crystal & case & method & remark & base-10 logarithm of the equilibrium fractional coverage of the intact adsorbate at 250 °C, without reactions \\
\hline
SiOCH model surface of methylated a-SiO₂ (2.8 Si-CH₃/nm², 1.4 OH/nm²) & bis(ethylcyclopentadienyl)ruthenium adsorbed on a full inhibitor layer of pivalic acid (bound by tBuCOOH + OH* → C5H9O2* + H2O; 0.7 per nm²), 1.45 nm² slab cell, gas phase at 10 Pa & transition-state theory on ωB97M-V//r²SCAN+rVV10 & not checked against measurements; one patch of a glass that a learned potential made; the slab may have a lower form; with estimated vibrations & -7.0 \\